{"formula": "ottemannite Sn2S3", "case": "-1.5% (001) biaxial strain", "xc": "r2SCAN+rVV10", "remark": "without LO-TO splitting", "highest zone-center phonon frequency [cm⁻¹]": 326}
{"formula": "Hf2TiTe6", "sg": "P-3m1", "xc": "rev-vdW-DF2", "remark": "without LO-TO splitting", "highest zone-center phonon frequency [cm⁻¹]": 243}